Calculated properties

## Cu2ZnSnSeTe3 in Cm, +2% biaxial strain parallel to (001)
HSEsol results
energy relative to the unstrained structure: 4.537 meV per atom
average in-plane normal stress (+ tensile, − compressive): 1.344 GPa

## SrGeBr in R-3m
r2SCAN meta-GGA results
lowest ω_opt(Γ) (< 0 if imaginary): 45.94 cm⁻¹

## yttrium scandium niobium oxide YScNb2O8 in I-4
r2SCAN meta-GGA results
maximum zone-centre vibrational frequency of the computational cell: 793.7 cm⁻¹

## CsKLi2Sn2S4 in Cm
HSE06 hybrid DFT results
calculated band gap Eg: 2.0 eV

## Pb4SnSe2Te3 in R3m, (0001)-plane biaxial strain: -4.5%, cell clamped out of plane
GFN1-xTB (tight binding) results
energy relative to the unstrained structure: 76.00 meV per atom
average in-plane normal stress (+ tensile, − compressive): -10.42 GPa

## Au-Cu-Al compound AuCuAl in P3m1
DFT (PBEsol) results
lowest ω_opt(Γ) (< 0 if imaginary): 84.32 cm⁻¹

## YTeBr in Pmmn
GW (G0W0 from HSE06) results
calculated lowest direct band-gap energy E_dir: 2.767 eV

## B4P2NSb in P-4m2
r2SCAN meta-GGA results
volumetric mass density: 4.323 g/cm³
mean nearest-neighbor separation: 1.915 Å
unit cell dimension a: 3.201 Å
c-axis lattice parameter: 9.035 Å
⟨dNN⟩ (N site, 4-fold coordination): 1.812 Å

## K2SnHfTe3Se in Pm
DFT (PBEsol) results
volume per atom: 32 Å³/atom

## V2CN in P-6m2
PET-OMat-S (machine-learned potential) results
Voigt–Reuss–Hill shear modulus: 86.24 GPa
VRH Young's modulus: 231.7 GPa
VRH Poisson's ratio: 0.343
longitudinal wave speed cL in a polycrystal: 8.421 km s⁻¹
shear sound speed (polycrystalline): 4.114 km s⁻¹
Debye temperature derived from elastic moduli: 629.9 K

## magnesium zinc selenide Mg2Zn3Se5 in I4/mmm
MACE-MPA-0 (machine-learned potential) results
lowest ω_opt(Γ) (< 0 if imaginary): 31.05 cm⁻¹

## Cu2HgSnSe2Te2 in Fmm2
DFT (PBEsol) results
volume per atom: 27 Å³/atom